DFT results

1. ZrSiC2 (P63mc): GGA-PBEsol energy of formation 0.02 eV/atom
2. BiGaN2 (P3m1): PET-MAD-S 1.6 (machine-learned potential) energy of formation 0.25 eV/atom
3. TlCuF4 (R-3m): GGA-PBE (remark: doubtful: it includes the strain energy of another functional's geometry) energy of formation -1.49 eV/atom
4. MoN (P63/mmc): r²SCAN energy of formation -0.50 eV/atom; vs expt.: MoN (phase not stated): formation enthalpy -70 kJ/mol, or -0.363 eV/atom